r²SCAN predicts that a neutral missing gold atom (9-fold site) in Au4Mg6Sr (space group P-6m2) (33-atom cell) has a density of states within about 0.4 eV of the Fermi level of 0.407 states/eV per atom.
r2SCAN+D3(BJ) predicts that Na substituting for Sc in scheelite-type ScVO4 (space group I41/a) (1 in 4) has a net spin moment of the cell of 2 μB and a largest spin moment on one atom of 0.495 μB.
r²SCAN gives BiCaPd (100) (space group Pnma) (3.7 Å film) a surface energy of 0.80 J/m².
HSE predicts that NiV (space group P4/nmm) has a density of states within about 0.4 eV of the Fermi level of 0.560 states/eV per atom.
GGA-PBEsol predicts that a neutral Ba vacancy (site 2 of 2) in Ba3HfFe2O9 (space group P-3m1) (30-atom cell) (remark: doubtful: the moment doesn't fit the electron count, so bands are partly filled on this k-mesh) has a net spin moment of the cell of 13.84 μB and a largest spin moment on one atom of 2.869 μB.
r2SCAN+SOC predicts that the (100) surface of NbIr (space group Pmma) (20.5 Å film) has a density of states within about 0.2 eV of the Fermi level of 0.672 states/eV per atom.
DFT-LDA gives the (110) surface of CuInSn (space group F-43m) (17.8 Å film) (remark: doubtful: it includes the strain energy of another functional's geometry) a surface energy of 0.78 J/m².
MS2 gives OPb4S7 (space group R3) (remark: doubtful: it includes the strain energy of another functional's geometry) an energy of mixing from PbO2 and PbS2 in the Pa-3 structure of 109.7 meV/atom.
r²SCAN gives a neutral Ti interstitial in ZnTiNb2O8 (space group P2) (24-atom cell) a calculated widest gap near the Fermi level of 2.680 eV and a calculated gap between filled and empty levels of 0.000 eV.
DFT-LDA predicts that Ir2Si2U (space group I4/mmm) has a density of states within about 0.4 eV of the Fermi level of 1.489 states/eV per atom and a largest spin moment on one atom of 1.504 μB. In experiments on Ir2Si2U (CaBe2Ge2 type, P4/nmm), the ordered moment is 0.1 μB (for U, neutron diffraction).
GGA-PBEsol gives lead substituting for copper in copper(I) tetracyanoborate (space group P-43m) (1 in 4) a mean distance from the doped site to its 4 nearest neighbours of 2.528 Å and a change in volume per atom of 5.401 %.
HSE predicts that gallium substituting for germanium in GePd2 (space group I4/mmm) (1 in 8) has a substitution energy of -0.17 eV.
BLYP+D3 gives a neutral missing oxygen atom (next to 2 Ge and 1 Sn) in Ge2O8SiSn (space group Cmmm) (24-atom cell, from the pure elements) (remark: doubtful: it includes the strain energy of another functional's geometry) a formation energy of 3.48 eV.
HSE predicts that CHf2N4 (10-11) (space group P-3m1) (8.5 Å film) has an ionization energy of 6.23 eV.
r²SCAN gives Co11NiRu2Zn2 (space group I4/mmm) a density of states within about 0.4 eV of the Fermi level of 0.865 states/eV per atom, a spin polarisation near the Fermi level of -48.66 % and a largest spin moment on one atom of 1.892 μB.
HSE predicts that copper substituting for platinum (4-fold site) in MnPt3Si4Sr2 (space group C222) (1 in 9) has a substitution energy of 1.69 eV.